Ba<sub>4</sub>Zr<sub>3</sub>PbO<sub>12</sub> (barium zirconium lead oxide) (No. 229) (under uniaxial strain of +0.8% in the [111] direction) was studied in r²SCAN+rVV10, where its V/N equals 15.0 Å^3/atom.